First-principles data

a bilayer of WSiGeN4 (N-Si-N-W-N-Ge-N from the bottom) on WSiGeN4 (N-Ge-N-W-N-Si-N from the bottom) in AbBcBbA BaAcAaB stacking (sites lettered from the bottom, anions in capitals) was studied in r2SCAN+rVV10 (remark: not checked against measurements), where its interlayer separation measured between the facing planes of atoms equals 2.855 Å, its interlayer shear mode of rigid layers equals 21.8 cm^-1 and its wavenumber of the rigid-layer breathing mode equals 29.0 cm^-1.

a bilayer of MoSiGeN4 (N-Ge-N-Mo-N-Si-N from the bottom) on MoSi2N4 in AbBcBbA BaAcAaB stacking (sites lettered from the bottom, anions in capitals, strained to a common lattice) was studied in r2SCAN+rVV10 (remark: not checked against measurements), where its interlayer separation measured between the facing planes of atoms equals 2.841 Å, its electrostatic potential step Δφ across the slab (vacuum above minus below) equals 640.3 mV, its interlayer shear mode of rigid layers equals 23.8 cm^-1, its wavenumber of the rigid-layer breathing mode equals 34.9 cm^-1 and its Δn_e transferred from the lower to the upper layer equals -1.37 ×10¹² cm⁻².

Within DFT (LDA), parallel bilayer PbBr2 (CdI2 prototype) in the eclipsed AA stacking AbC AbC (sites lettered from the bottom, anions in capitals) (remark: not checked against measurements) is found to have an interlayer separation measured between the facing planes of atoms of 2.756 Å, an interlayer shear mode of rigid layers of 15.0 cm^-1 and a wavenumber of the rigid-layer breathing mode of 24.5 cm^-1.

Within optB86b-vdW, a bilayer of MoSiGeN4 (N-Ge-N-Mo-N-Si-N from the bottom) on WSi2N4 in AbBcBbA BaAcAaB stacking (sites lettered from the bottom, anions in capitals, strained to a common lattice) (remark: not checked against measurements) is found to have an interlayer separation measured between the facing planes of atoms of 2.845 Å, an electrostatic potential step Δφ across the slab (vacuum above minus below) of 629.0 mV, an interlayer shear mode of rigid layers of 20.7 cm^-1 and a wavenumber of the rigid-layer breathing mode of 30.2 cm^-1.

Within rev-vdW-DF2, a bilayer of α-In2Se3-type Al2Se3 (fourfold side down) in AbBcA BaAcB stacking (sites lettered from the bottom, anions in capitals) (remark: not checked against measurements; rough, as the gap is nearly or fully closed; sensitive to the choice of valence shells) is found to have an interlayer separation measured between the facing planes of atoms of 3.254 Å.

Within rev-vdW-DF2, HfSSe stacked AbC AcB on a ZrS2 layer, its S side down and Se side up (S-Hf-Se) (sites lettered from the bottom, anions in capitals, strained to a common lattice) (remark: not checked against measurements; sensitive to the choice of valence shells) is found to have an interlayer separation measured between the facing planes of atoms of 2.998 Å.

Within optB86b-vdW, HfSSe stacked AbC AcB on a SnS2 layer, its Se side down and S side up (Se-Hf-S) (sites lettered from the bottom, anions in capitals, strained to a common lattice) (remark: not checked against measurements; sensitive to the choice of valence shells) is found to have an interlayer separation measured between the facing planes of atoms of 3.068 Å.

antiparallel (AP) GaSe-type InS on SnSe2, stacked AbC AccA from bottom to top (sites lettered from the bottom, anions in capitals, strained to a common lattice) was studied in rev-vdW-DF2 (remark: not checked against measurements; sensitive to the choice of valence shells), where its interlayer separation measured between the facing planes of atoms equals 3.009 Å.

Within DFT (LDA), a bilayer of boron phosphide on MoSSe (S-Mo-Se from the bottom) in AbA Bc stacking (sites lettered from the bottom, anions in capitals, strained to a common lattice) (remark: not checked against measurements) is found to have an interlayer separation measured between the facing planes of atoms of 3.244 Å, an electrostatic potential step Δφ across the slab (vacuum above minus below) of 850.5 mV, an interlayer shear mode of rigid layers of 32.5 cm^-1 and a wavenumber of the rigid-layer breathing mode of 59.3 cm^-1.

Within r2SCAN+rVV10, two GaSe-type AlSe layers stacked antiparallel in the AbbA CbbC sequence (sites lettered from the bottom, anions in capitals) is found to have an interlayer separation measured between the facing planes of atoms of 3.375 Å, an interlayer shear mode of rigid layers of 13.9 cm^-1 and a wavenumber of the rigid-layer breathing mode of 27.5 cm^-1.

Within DFT (LDA), an antiparallel bilayer of GaSe-type AlTe in AbbA BaaB stacking (sites lettered from the bottom, anions in capitals) (remark: not checked against measurements) is found to have an interlayer separation measured between the facing planes of atoms of 3.388 Å, an interlayer shear mode of rigid layers of 13.7 cm^-1 and a wavenumber of the rigid-layer breathing mode of 25.6 cm^-1.

Within optB86b-vdW, SnSSe stacked AbC AcB on a PtSe2 layer, its S side down and Se side up (S-Sn-Se) (sites lettered from the bottom, anions in capitals, strained to a common lattice) (remark: not checked against measurements; rough, as the gap is nearly or fully closed; sensitive to the choice of valence shells) is found to have an interlayer separation measured between the facing planes of atoms of 2.902 Å.

Within optB86b-vdW, an antiparallel CaBr2 bilayer built from CdI2-type layers, AbC AcB stacked (sites lettered from the bottom, anions in capitals) (remark: not checked against measurements; sensitive to the choice of valence shells) is found to have an interlayer separation measured between the facing planes of atoms of 3.140 Å.

Within DFT (LDA), the AbA–BcB stacking of bilayer MoSSe with its Se-Mo-S sheets in Se-to-Se contact (at -4% biaxial strain, sites lettered from the bottom, anions in capitals) (remark: not checked against measurements) is found to have an interlayer separation measured between the facing planes of atoms of 3.196 Å, an electrostatic potential step Δφ across the slab (vacuum above minus below) of -27.5 mV, an interlayer shear mode of rigid layers of 18.9 cm^-1, a wavenumber of the rigid-layer breathing mode of 30.3 cm^-1, a valence band splitting at the K point (top two bands) of 36 meV and a site-averaged interlayer electrostatic potential difference φ_upper − φ_lower of -23.2 mV.

Within r2SCAN+rVV10, a bilayer of H-MoSeTe (Se-Mo-Te from the bottom) on H-MoSeTe (Te-Mo-Se from the bottom) in AbA BcB stacking (sites lettered from the bottom, anions in capitals) (remark: not checked against measurements) is found to have an interlayer separation measured between the facing planes of atoms of 3.162 Å, an electrostatic potential step Δφ across the slab (vacuum above minus below) of -67.5 mV, an interlayer shear mode of rigid layers of 16.1 cm^-1, a wavenumber of the rigid-layer breathing mode of 27.4 cm^-1, a valence band splitting at the K point (top two bands) of 69 meV and a site-averaged interlayer electrostatic potential difference φ_upper − φ_lower of -65.8 mV.